DFT results

We ran hybrid DFT (HSE06) on cubic Nb2TiV in F-43m (remark: without LO-TO splitting) and found that its highest phonon wavenumber at q = 0 (without LO–TO splitting) is 216 cm^-1.